When GeNb<sub>2</sub>O<sub>7</sub> in C2/c, No. 15 is calculated with GGA-PBEsol, the formation energy is -2.38 eV atom⁻¹.
We ran r2SCAN+rVV10 on LiCrSe<sub>2</sub> in P-3m1, No. 164 and found that its formation energy is -1.12 eV atom⁻¹.